compound & space group & system & functional & result & measured \\
\hline
Mn$_{2}$K$_{2}$CsF$_{9}$ & #190 & - & PBE+U & cell parameter a 6.182 Å; cell parameter along the c axis 14.97 Å & - \\
VMn2Si2P10 & C2/c & - & PBE & cell parameter a 15.97 Å; b 5.808 Å; cell parameter along the c axis 10.51 Å; lattice angle β of the conventional cell 114.8 deg & - \\
Ni$_{3}$Pt$_{2}$ & #139 & - & PBE & cell parameter a 2.698 Å; cell parameter along the c axis 17.73 Å; crystallographic density D$_{x}$ 14.56 g cm⁻³; average nearest-neighbor distance 2.533 Å & - \\
CdIr$_{4}$ & #166 & +1.5% biaxial strain parallel to (0001) & r2SCAN & cell parameter a 2.806 Å; cell parameter along the c axis 33.89 Å; crystallographic density D$_{x}$ 19.00 g cm⁻³; average nearest-neighbor distance 2.718 Å; shortest Cd–neighbor distance in the first coordination shell 2.806 Å; maximum distance from Cd to its first-shell neighbors 2.895 Å & - \\
Pd$_{2}$Si & #194 & at a pressure of 10 GPa & PBE & cell parameter a 4.157 Å; cell parameter along the c axis 5.506 Å; crystallographic density D$_{x}$ 9.711 g cm⁻³; average nearest-neighbor distance 2.518 Å & Pd2Si (Fe2P type, P-62m) at ambient pressure: density = 9.589 g/cm³ (X-ray density) \\
Pt2Mo-type Ni$_{2}$Mo & - & +2% biaxial strain parallel to (001) & PBEsol & cell parameter a 2.642 Å; b 3.686 Å; cell parameter along the c axis 7.514 Å; crystallographic density D$_{x}$ 9.683 g cm⁻³; average nearest-neighbor distance 2.490 Å; shortest Ni–neighbor distance in the first coordination shell 2.490 Å & - \\
Ni$_{3}$PtTi$_{4}$Si$_{4}$ & #6 & - & r2SCAN & cell parameter a 6.190 Å; b 3.676 Å; cell parameter along the c axis 7.077 Å; crystallographic density D$_{x}$ 6.961 g cm⁻³; average nearest-neighbor distance 2.404 Å; lattice angle β of the conventional cell 90.38 deg & - \\
K2Fe4GeO9 & C2 & - & PBE+U & cell parameter a 8.617 Å; b 13.76 Å; cell parameter along the c axis 6.117 Å; lattice angle β of the conventional cell 134.0 deg & - \\
GeSi$_{2}$O$_{6}$ & #21 & uniaxially strained by -1% along [100] & r2SCAN & cell parameter a 5.067 Å; b 9.030 Å; cell parameter along the c axis 5.680 Å; crystallographic density D$_{x}$ 2.873 g cm⁻³; average nearest-neighbor distance 1.620 Å; shortest Si–neighbor distance in the first coordination shell 1.604 Å & - \\
Ge$_{6}$SSe$_{2}$Te$_{3}$ & #12 & at a pressure of 3 GPa & PBE & cell parameter a 7.000 Å; b 12.12 Å; cell parameter along the c axis 6.965 Å; crystallographic density D$_{x}$ 6.016 g cm⁻³; average nearest-neighbor distance 2.791 Å; shortest Se–neighbor distance in the first coordination shell 2.795 Å & - \\
LaNbSe4 & P-4m2 & - & PBEsol & cell parameter a 4.599 Å; cell parameter along the c axis 7.080 Å; crystallographic density D$_{x}$ 6.072 g cm⁻³; average nearest-neighbor distance 2.750 Å; shortest Se–neighbor distance in the first coordination shell 2.608 Å; maximum distance from Se to its first-shell neighbors 3.300 Å & - \\
Mn$_{3}$Mo$_{2}$VC$_{4}$ & #38 & - & PBE & cell parameter a 3.493 Å; b 7.285 Å; cell parameter along the c axis 7.324 Å & - \\